Q: What does r²SCAN+rVV10 shifted to the HSE06 gap give for RuRb2Cl4F2 [No. 12]?
A: The calculated E_onset − Eg is 1.16 eV, the photon energy hν at the 10 per micron onset of direct absorption is 3.53 eV, the α at 589 nm (direct transitions only) is 0.00 per μm and the ideal solar cell efficiency for a 0.5 μm thick absorber with direct absorption only is 4.5 %.

Task: estimate the DFT (r2SCAN) result for Zn4Rh3MgSr2 [No. 115].
Answer: C_abs/V of a small sphere in water (400–700 nm) 20 μm²/μm³ and C_abs/V of a small sphere in water (700–1350 nm) 5.7 μm²/μm³

Q: What does r²SCAN+U+rVV10 give for VTl2Br5 [No. 63]?
A: The atomic volume is 32 Å3/atom.

Q: What does r²SCAN+rVV10 give for C6H6FeN3O2S [No. 2]?
A: The formation energy relative to the convex hull is 400 meV per atom, the atomization energy per atom is 4.74 eV/atom and the density ρ is 1.94 g/cm³.

Task: estimate the r²SCAN+U+rVV10 result for CrCaKBr6 [No. 163].
Answer: absolute value of eQV_zz/h at the calcium nucleus 1.05 MHz, Ca NQR frequency ν_NQR (highest line) 0.226 MHz, chromium electric field gradient (Vzz) -0.129 ×10²¹ V/m², asymmetry parameter η of the Cr EFG tensor 0.00, absolute value of eQV_zz/h at the chromium nucleus 0.469 MHz and Cr NQR frequency ν_NQR (highest line) 0.235 MHz

Task: estimate the DFT (r2SCAN) result for Cs4SrU3O12 [Im-3m].
Answer: formation energy relative to the convex hull 23 meV per atom, atomization energy per atom 5.75 eV/atom, density ρ 7.18 g/cm³ and DFT+SOC formation energy -3.031 eV/atom

Q: What does r²SCAN+rVV10 give for BiY4Te3 [No. 139]?
A: The DOS at EF with SOC is 0.51 per eV per atom.

Task: estimate the r²SCAN+rVV10 result for La4PTe3 [No. 166].
Answer: average interband ε₂ between 800 and 2500 nm 10